First-principles data

Task: estimate the PBEsol result for Hf_Mg in MgO (q = +1, spin S = 1/2) (remark: the force constants are rough; sensitive to a small gap between the defect's levels).
Answer: minimum principal value of the onsite force-constant tensor Φii of the hafnium atom 23.0 eV/Å², Hf self-force constant in the principal direction of intermediate stiffness 24.4 eV/Å² and largest eigenvalue of the on-site force-constant matrix of Hf 24.4 eV/Å²